Q: What does r²SCAN+rVV10 give for CoCu3 (Pm-3m)?
A: The near-Fermi-level density of states (DOS, window half-width ≈ 0.2 eV) is 0.423 states/eV per atom, the mean carrier speed at the Fermi energy is 5.159 10⁵ m/s, the spin polarisation near the Fermi level is -40.85 % and the maximum atom-resolved spin moment is 1.786 Bohr magnetons.